* Si2CGe (P3m1): PBEsol+D3(BJ) (remark: doubtful: it includes the strain energy of another functional's geometry) formation enthalpy 0.30 eV per atom
* ZrIrGe (P-6m2): MACE-MPA-0 (machine-learned potential) formation enthalpy -0.81 eV per atom
* NbNi2 (Immm): RPA@PBEsol (remark: doubtful: it includes the strain energy of another functional's geometry) formation enthalpy -0.22 eV per atom
* intermetallic Ti3MoCuNi (I4/mmm): MS-B86bl (remark: doubtful: it includes the strain energy of another functional's geometry) formation enthalpy -0.20 eV per atom
* CdHgBe2Te4 (cadmium mercury beryllium telluride) (P3m1): r2SCAN meta-GGA formation enthalpy -0.32 eV per atom
* Au2Na4PSb (Amm2): MS1 (remark: doubtful: it includes the strain energy of another functional's geometry) formation enthalpy -0.50 eV per atom
* intermetallic Ti4Co3Cu (Pmmm): DFT (PBEsol) formation enthalpy -0.32 eV per atom
* Lu2S3 (lutetium sulfide) (P2_1/m): r2SCAN+D3(BJ) (remark: doubtful: it includes the strain energy of another functional's geometry) formation enthalpy -2.34 eV per atom
* Ag2MgGeS4 (I-4): BEEF-vdW formation enthalpy -0.61 eV per atom
* LiCu2VS4 (lithium copper vanadium sulfide) (P-42m): HSE06 hybrid DFT formation enthalpy -0.90 eV per atom
* MgSnAsSb (R3m): optB88-vdW formation enthalpy -0.26 eV per atom
* Hg4ZnSSeTe3 (Cm): r2SCAN meta-GGA formation enthalpy -0.29 eV per atom
* intermetallic AuAg (Pmmn): HSE06 hybrid DFT (remark: doubtful: it includes the strain energy of another functional's geometry) formation enthalpy -0.04 eV per atom [lab value: Ag0.5Au0.5 (alloy, Fm-3m): formation enthalpy = -0.95 kcal/mol (solid solution)]
* MnRhPtZn (F-43m): DFT (PBEsol) formation enthalpy -0.36 eV per atom
* LiIr2Ge2 (lithium iridium germanide) (I4/mmm): DFT (PBEsol) formation enthalpy -0.33 eV per atom
* Mo2Nb2CN3 (P3m1): DFT-LDA (remark: doubtful: it includes the strain energy of another functional's geometry) formation enthalpy -0.95 eV per atom
* Ti3P4 (titanium phosphide) (Pnma): HSE06 hybrid DFT formation enthalpy -0.95 eV per atom
* Na3Cu2AuC6 (sodium copper gold carbide) (C2/m): r2SCAN meta-GGA formation enthalpy 0.19 eV per atom
* Ti2N2O (I4/mmm): DFT-LDA formation enthalpy -2.22 eV per atom
* AlRbC2O6 (R-3): r2SCAN meta-GGA formation enthalpy -2.11 eV per atom
* rutile GeO2 (P42/mnm): DFT-LDA formation enthalpy -2.02 eV per atom [lab value: formation enthalpy = -580.2 kJ/mol (crII, 298.15 K)]
* intermetallic Zr3Ir2AgAl3 (P-62m): DFT (PBEsol) formation enthalpy -0.70 eV per atom
* intermetallic AuInSn (P6_3mc): PET-OMAD-S (machine-learned potential) formation enthalpy -0.15 eV per atom
* NaGeP (P6_3mc): r2SCAN meta-GGA formation enthalpy -0.37 eV per atom